First-principles data

Compound  Space group  System  Theory  Remark  Result
Li$_2$CdCl$_2$Br$_2$  Cmmm, orthorhombic  -  PBEsol+D3(BJ)  -  formation energy -1.7 eV/atom
In3AlAs2Sb2  P3m1  +1% uniaxial strain along [0001]  GAM  without LO-TO splitting  highest zone-center phonon 304 cm-1
TaPt$_2$Cu  Pmmm, orthorhombic  -  HSE06  -  volume 15 Å³/atom
MgHf$_2$Rh  P4mm, tetragonal  P = 6 GPa  r2SCAN  without LO-TO splitting  highest zone-center phonon 309 cm-1
LuSbTe  I4/mmm  -  MACE-MPA-0 (machine-learned potential)  without LO-TO splitting  highest zone-center phonon 112 cm-1
Mn$_4$Al$_3$GaGe$_4$  I4mm, tetragonal  -  PBEsol  -  formation energy -0.2 eV/atom
L21 CrCo$_2$Al  -  -1% (001) biaxial strain  HSE06  without LO-TO splitting  highest zone-center phonon 361 cm-1
HgAl2  Fm-3m  -  HSE06  -  density of states within about 0.2 eV of the Fermi level 0.217 states/eV per atom; mean Fermi velocity 11.72 10⁵ m/s
SrYAl$_2$Ga$_2$  Imm2, orthorhombic  -  PBEsol  doubtful: two programs disagree under PBEsol  energy of mixing from SrYAl4 and SrYGa4 in the F-43m structure -11.40 meV/atom
AuInSe2  P1  -  r2SCAN-L  -  volume 28 Å³/atom
TiSi$_2$C$_3$  P3m1, trigonal  -  PBEsol  doubtful  static dielectric constant 18
In2MnZnF6  Fm-3m  -  MACE-MPA-0 (machine-learned potential)  -  bulk modulus 67 GPa
Ru$_2$ZrN  Cmmm, orthorhombic  -  HISS  doubtful: the k-mesh, or the interpolation on it, may be too coarse; without LO-TO splitting  highest zone-center phonon 560 cm-1
In$_2$Si$_2$TeS$_5$  Cm, monoclinic  -  HSE06+D3(BJ)  -  electron effective mass 0.20 m_e
CuGa$_3$As$_2$Te$_2$  P$\bar{4}$m2, tetragonal  under biaxial strain of +1% in the (110) plane, other dimensions fixed  PET-OMat-S+D3(BJ) (machine-learned potential)  -  energy relative to the unstrained cell 1.998 meV/atom; mean in-plane stress, positive in tension 1.266 GPa
Ni$_2$PbO$_4$  Fd$\bar{3}$m, cubic  -  HSE06  doubtful  computed band gap 0.8 eV